The ligand transfer F* + Hacac → acac* + HF, which hands acac to a top Al atom (originally bonded to 2 O and 2 F) on fluorinated alpha-Al2O3(0001), 10.2 F/nm² (1.37 nm² slab cell) was studied in r2SCAN+rVV10 (remark: the starting site has a lower form), where its r(O-Al) at the TS, bond formed equals 2.07 angstrom, its r(H-F) at the TS, bond formed equals 1.18 angstrom, its r(H-O) at the TS, bond broken equals 1.17 angstrom, its r(F-Al) at the TS, bond broken equals 1.87 angstrom and its lower bound on the imaginary frequency of the transition state equals 389 1/cm.